Computed values

formula	space group	case	theory	result
cubic Nb3Sn	-	-	GGA-PBE	average DOS within approximately ±0.2 eV of the Fermi level 1.449 states/eV per atom
TiB2	P6/mmm	on the lattice of ZrB2	PBE+SOC	average DOS within approximately ±0.2 eV of the Fermi level 0.162 states/eV per atom; average electron speed at the Fermi level 4.093 10⁵ m/s